Simulation summary

We ran HISS on ScInY₂N₄ (space group No. 12) and found that its calculated minimum direct band gap is 2.885 eV, its shear modulus (VRH average) is 121.2 GPa, its Hill-averaged Young's modulus is 301.4 GPa, its Poisson's ratio (Hill) is 0.244, its polycrystalline longitudinal elastic wave velocity v_l is 7.561 km/s and its polycrystalline shear wave velocity is 4.402 km/s. When MgZn₃S₂Te₂ (space group No. 5) (+0.8% [100] uniaxial strain) is calculated with mBEEF, the calculated minimum direct band gap is 2.300 eV. We ran HSE06 on Zn3STe2 (space group P3m1) and found that its calculated minimum direct band gap is 1.367 eV. When BaGaBO3F2 (space group P63/m) (on the lattice of BaAlBO3F2) is calculated with r2SCAN, the calculated minimum direct band gap is 6.515 eV. When GaAlPSb (space group No. 25) (biaxially strained by +1% in the (010) plane) is calculated with r2SCAN, the calculated minimum direct band gap is 0.593 eV. When B₂NAs (space group No. 115) (+0.8% [001] uniaxial strain) is calculated with HSE06, the calculated minimum direct band gap is 0.690 eV, the E(ε) − E(0) is 0.765 meV/atom and the uniaxial tensile stress (negative in compression) is 3.444 GPa. When Fr₂BaSrF₆ (space group No. 225) (biaxially strained by -2% in the (111) plane) is calculated with r²SCAN+D3(BJ) (remark: doubtful: the cell may not be fully relaxed), the calculated minimum direct band gap is 6.324 eV. We ran WC on Ba₂InO₃F (space group No. 129) (biaxially strained by +2% in the (001) plane) and found that its calculated minimum direct band gap is 2.529 eV.